Simulation summary

Within transition-state theory on r²SCAN+rVV10, the reaction Al (adatom) + Ge (top layer) → Al (top layer) + Ge (adatom) (an adatom's exchange into the top layer) on clean Ge(001)-2x1 (2.56 nm² surface cell) (remark: not checked against measurements) is found to have a log10(k/s⁻¹) at 300 °C of 7.7, a log10(k/s⁻¹) at 400 °C of 8.5 and a log10(k/s⁻¹) at 500 °C of 9.1.
The reaction SiH2Cl2(g) → SiHCl2* + H* (dissociative adsorption) at the two atoms of one dimer (bare Si and bare Si) on clean Si(001)-(2×1) with a subsurface P atom under the reaction site (2.36 nm² surface cell) was studied in transition-state theory on rev-vdW-DF2//r²SCAN+rVV10 (remark: r2SCAN+rVV10 missed its lab check on barriers), where its lg(k/s⁻¹), adsorbed state → TS, at 800 °C equals 10.7 and its lg(k/s⁻¹), adsorbed state → TS, at 1000 °C equals 10.9.